Within DFT-r2SCAN, monoclinic Bi2Ge2O7 (C2/m) is found to have a hole mass (at 19° from the normal to the bc plane) of 0.89 m_e, a hole mass (along b) of 1.1 m_e and a hole mass (at 19° from c) of 5.3 m_e. triclinic C4H16N2O10 (P-1) was studied in r2SCAN+rVV10, where its hole mass (along a) equals 13 m_e. Within DFT-r2SCAN, Sr4AlNbO8 (P21/c) is found to have a hole mass (along a) of 8.4 m_e and a hole mass (along b) of 24 m_e. rhombohedral YSF (yttrium fluorosulfide) (R-3m) was studied in DFT-r2SCAN, where its hole mass (in the ab plane) equals 0.71 m_e and its hole mass (along c) equals 2.5 m_e. Within DFT-r2SCAN, monoclinic CaZr4O9 (C2/m) is found to have a hole mass (along c) of 2.7 m_e and a hole mass (along b) of 4.0 m_e. monoclinic Ta12MoO33 (C2) was studied in DFT-r2SCAN, where its hole mass (along b) equals 4.1 m_e. AlWO4 (Cmmm) was studied in r2SCAN+U, where its hole mass (along c) equals 0.76 m_e, its hole mass (along b) equals 13 m_e and its hole mass (along a) equals 40 m_e. Within DFT-r2SCAN, monoclinic La3ONSe2 (C2/m) is found to have a hole mass (at 8° from [10−1]) of 1.6 m_e, a hole mass (along b) of 1.7 m_e and a hole mass (at 23° from the normal to the ab plane) of 6.2 m_e. rhombohedral La6PtO12 (R-3) was studied in DFT-r2SCAN, where its hole mass (in the ab plane) equals 16 m_e and its hole mass (along c) equals 21 m_e. triclinic C26H28Cl2CuN4Se4 (P-1) was studied in r2SCAN+rVV10, where its hole mass (at 7° from [111]) equals 8.0 m_e, its hole mass (at 23° from [01−1]) equals 23 m_e and its hole mass (at 21° from the normal to the bc plane) equals 39 m_e. monoclinic C12H8Cu2N4S3 (P2/c) was studied in r2SCAN+rVV10, where its hole mass (along b) equals 2.1 m_e and its hole mass (at 2° from a) equals 11 m_e. Within DFT-r2SCAN, tetragonal PtScTaO6 (P4_2nm) is found to have a hole mass (in the ab plane) of 2.0 m_e and a hole mass (along c) of 26 m_e. Within DFT-r2SCAN, triclinic Cu2WO4 (P-1) is found to have a hole mass (at 13° from [1−10]) of 5.5 m_e, a hole mass (at 20° from the normal to the ab plane) of 11 m_e and a hole mass (at 28° from [110]) of 24 m_e. monoclinic C6H5Cu2N5 (P2_1/c) was studied in r2SCAN+rVV10, where its hole mass (at 4° from [101]) equals 2.0 m_e, its hole mass (at 7° from [10−1]) equals 7.2 m_e and its hole mass (along b) equals 8.3 m_e. tetragonal CuHg2AlS4 (I-4) was studied in DFT-r2SCAN, where its hole mass (in the ab plane) equals 1.1 m_e and its hole mass (along c) equals 1.2 m_e. triclinic C30H18N4O6 (P1) was studied in r2SCAN+rVV10, where its hole mass (at 3° from [111]) equals 18 m_e. Within DFT-r2SCAN, NaGaUO5 (C2/c) is found to have a hole mass (at 9° from c) of 1.5 m_e, a hole mass (along b) of 2.5 m_e and a hole mass (at 9° from the normal to the bc plane) of 5.1 m_e. Within DFT-r2SCAN, trigonal TlScSnF6 (P3) is found to have a hole mass (in the ab plane) of 3.4 m_e and a hole mass (along c) of 6.1 m_e. monoclinic TlPbMnCl5 (C2/c) was studied in r2SCAN+U+rVV10, where its hole mass (at 7° from c) equals 1.8 m_e, its hole mass (at 7° from the normal to the bc plane) equals 8.0 m_e and its hole mass (along b) equals 8.8 m_e. Within DFT-r2SCAN, kesterite-type copper zinc germanium sulfide is found to have a hole mass (in the ab plane) of 1.0 m_e and a hole mass (along c) of 0.80 m_e. Within DFT-r2SCAN, monoclinic K3Na2OsO6 (C2/m) is found to have a hole mass (along b) of 1.9 m_e, a hole mass (at 7° from a) of 4.4 m_e and a hole mass (at 7° from the normal to the ab plane) of 32 m_e. Cu2MnSnSeS3 (Cm) was studied in DFT-r2SCAN, where its hole mass (at 9° from c) equals 1.0 m_e, its hole mass (along b) equals 1.1 m_e and its hole mass (at 9° from the normal to the bc plane) equals 2.0 m_e. orthorhombic LiPbBrF2 (Cmcm) was studied in DFT-r2SCAN, where its hole mass (along a) equals 1.3 m_e, its hole mass (along c) equals 2.1 m_e and its hole mass (along b) equals 6.5 m_e. monoclinic Ra2AmF8 (C2/m) was studied in DFT-r2SCAN, where its hole mass (along b) equals 2.1 m_e.